INT3 species formed when aqueous HF2⁻ cleaves the Sn-O bond of the SnO2 cluster model Sn(OH)3-OSn(OH)3, 6 further explicit waters, etchant at 1 mol/L, a path on which the metal first binds the new group; at this point: with the bond whole and a new group other than water on the metal / B3LYP-D4/C-PCM / tin–oxygen separation along the bond to the leaving group 2.326 Å
the first intermediate in the aqueous cleavage of the Sn-O bond of Sn(OH)F2-OSn(OH)3 (a cluster model of SnO2) by HF2⁻, 3 further explicit waters, etchant at 1 mol/L, a path on which the metal first binds the new group; at this point: with the bond whole and a new group other than water on the metal / B3LYP-D4/C-PCM / tin–oxygen separation along the bond to the leaving group 2.131 Å